First-principles data

tetragonal Ge3PdSr2Zn4 (P-4m2, #115) by DFT-r2SCAN => imaginary dielectric function ε2 (interband only) at 0.5 eV 36, imaginary dielectric function ε2 (interband only) at 0.75 eV 19, imaginary dielectric function ε2 (interband only) at 1 eV 17, imaginary dielectric function ε2 (interband only) at 1.25 eV 21, imaginary dielectric function ε2 (interband only) at 1.5 eV 13, imaginary dielectric function ε2 (interband only) at 2 eV 21
rhombohedral IrLa2Zn16 (R3m, #160) by DFT-r2SCAN => DOS at the Fermi level 0.42 per eV per atom